When SnO2 (tin dioxide) (Fd-3m, cubic) is calculated with r2SCAN, the shear modulus (Hill average) is 59.24 GPa, the Young's modulus (Hill average) is 147.5 GPa, the elastic constant C11 is 149.5 GPa, the elastic constant C12 is 69.77 GPa and the elastic constant C44 is 77.25 GPa. Experiment gives SnO2 (P42/mnm) a Young's modulus of 263 GPa (298 K). Experiment gives SnO2 (cassiterite (rutile structure), P42/mnm) a shear modulus of 101.8 GPa (298 K, isotropic average). When TaTcIrIn (P4_2/mmc, tetragonal) is calculated with PET-OMAD-S (machine-learned potential), the shear modulus (Hill average) is 100.1 GPa, the Young's modulus (Hill average) is 262.7 GPa, the elastic constant C11 is 366.2 GPa, the elastic constant C12 is 152.2 GPa, the elastic constant C13 is 177.5 GPa and the elastic constant C33 is 355.6 GPa. When FeCoNi3 (Imm2, orthorhombic) is calculated with PET-OMat-S (machine-learned potential), the shear modulus (Hill average) is 88.45 GPa, the Young's modulus (Hill average) is 228.8 GPa, the Poisson's ratio (Hill average) is 0.293, the longitudinal speed of sound in a polycrystal is 5.863 km/s, the transverse speed of sound in a polycrystal is 3.170 km/s and the elastic Debye temperature is 474.0 K. We ran PET-OMat-S (machine-learned potential) on Sc4FeZnAlGa (R3m, rhombohedral) and found that its shear modulus (Hill average) is 41.48 GPa, its Young's modulus (Hill average) is 104.6 GPa, its elastic constant C11 is 142.7 GPa, its elastic constant C12 is 47.79 GPa, its elastic constant C13 is 28.14 GPa and its elastic constant C33 is 162.8 GPa. We ran Stillinger-Weber (force field) on Zn2Hg2STe3 (P3m1, trigonal) and found that its shear modulus (Hill average) is 18.21 GPa, its Young's modulus (Hill average) is 48.85 GPa, its elastic constant C11 is 73.43 GPa, its elastic constant C12 is 39.15 GPa, its elastic constant C13 is 38.25 GPa and its elastic constant C33 is 85.24 GPa. When In5PAs4 (R-3m) is calculated with PET-OMAD-S (machine-learned potential), the shear modulus (Hill average) is 27.12 GPa, the Young's modulus (Hill average) is 71.79 GPa, the elastic constant C11 is 101.7 GPa, the elastic constant C12 is 41.82 GPa, the elastic constant C13 is 58.85 GPa and the elastic constant C33 is 87.33 GPa. When ScMoN2 (Pmm2, orthorhombic) is calculated with PET-MAD-S 1.6 (machine-learned potential), the shear modulus (Hill average) is 166.0 GPa, the Young's modulus (Hill average) is 404.4 GPa, the Poisson's ratio (Hill average) is 0.218, the longitudinal speed of sound in a polycrystal is 8.348 km/s, the transverse speed of sound in a polycrystal is 5.011 km/s and the elastic Debye temperature is 751.0 K. We ran PET-OMAD-S (machine-learned potential) on GaB2P2Sb (P3m1, trigonal) and found that its shear modulus (Hill average) is 66.49 GPa, its Young's modulus (Hill average) is 164.9 GPa, its elastic constant C11 is 192.9 GPa, its elastic constant C12 is 61.23 GPa, its elastic constant C13 is 52.57 GPa and its elastic constant C33 is 235.2 GPa.